Crystal	Space group	Case	Functional	Result
NiSi	Pmmn, No. 59	(1 0 0)-oriented surface, 5.9 Å thick film	DFT (PBEsol)	N(E) within ~0.2 eV of EF 0.357 states/eV per atom
PbSn2SSe2	P3m1, No. 156	-	MACE-MPA-0 (machine-learned potential)	bulk modulus K 45 GPa